Relaxed structures from a DFT study of the reaction SiH3N(CH3)2* → N(CH3)2* + SiH3* on Ni-terminated δ-Ni2Si(100) (axes b < a < c) precovered with 5.7 Cl per nm²

They can include metastable forms and reference structures, such as a clean host or a free molecule. Learned potentials proposed many of the starting structures, and made any amorphous part.

A slab (Cl6Ni48Si24), relaxed in rev-vdW-DF2 with the first 32 atoms held:
78
Lattice="10.2355 0 0 -0.551 10.2207 0 0 0 22.5" pbc="T T F"
Ni 0.311 1.679 6
Ni 7.85 4.234 6
Ni 5.154 6.789 6
Ni 2.457 9.344 6
Ni 4.737 0.949 6.646
Ni 2.041 3.504 6.646
Ni 9.58 6.059 6.646
Ni 6.883 8.614 6.646
Si 9.008 0.055 6.872
Si 6.311 2.61 6.872
Si 3.615 5.165 6.872
Si 0.918 7.72 6.872
Si 2.542 1.332 7.232
Si -0.155 3.887 7.232
Si 7.384 6.443 7.232
Si 4.687 8.998 7.232
Ni 8.507 2.226 7.459
Ni 5.81 4.782 7.459
Ni 3.114 7.337 7.459
Ni 0.417 9.892 7.459
Ni 6.777 0.401 8.104
Ni 4.081 2.956 8.104
Ni 1.384 5.511 8.104
Ni 8.923 8.067 8.104
Ni 0.762 2.154 8.508
Ni 8.3 4.709 8.508
Ni 5.604 7.264 8.508
Ni 2.907 9.819 8.508
Ni 9.268 0.329 9.154
Ni 6.571 2.884 9.154
Ni 3.874 5.439 9.154
Ni 1.178 7.994 9.154
Si 4.984 1.216 9.32
Si 2.294 3.765 9.32
Si 9.839 6.32 9.291
Si 7.13 8.887 9.291
Si 8.743 2.473 9.776
Si 6.059 5.044 9.775
Si 3.347 7.585 9.775
Si 0.653 10.141 9.777
Ni 2.773 1.576 9.944
Ni 0.088 4.14 9.904
Ni 7.633 6.705 9.89
Ni 4.926 9.254 9.904
Ni 4.495 3.394 10.502
Ni 7.191 0.878 10.581
Ni 1.838 5.95 10.581
Ni 9.337 8.504 10.566
Ni 0.334 1.732 11.027
Ni 2.508 9.369 11.027
Ni 7.919 4.227 11.072
Ni 5.143 6.857 11.072
Ni 9.581 6.003 11.519
Ni 6.827 8.613 11.519
Ni 4.736 0.893 11.573
Ni 1.985 3.5 11.573
Si 0.841 7.663 11.97
Si 8.404 10.195 11.97
Si 6.259 2.57 12.061
Si 3.578 5.11 12.061
Ni 5.808 4.78 12.188
Si 7.377 6.435 12.186
Si 2.575 1.368 12.326
Si -0.187 3.835 12.289
Si 4.637 8.963 12.289
Ni 0.385 9.858 12.252
Ni 8.488 2.163 12.391
Ni 3.052 7.314 12.391
Ni 4.106 2.983 12.821
Ni 8.872 8.013 12.95
Ni 6.81 0.413 13.053
Ni 1.395 5.545 13.053
Cl 1.772 0.52 14.214
Cl 0.119 4.283 14.444
Cl 5.068 9.293 14.444
Cl 8.073 1.616 14.542
Cl 2.527 6.871 14.542
Cl 8.725 7.857 15.035
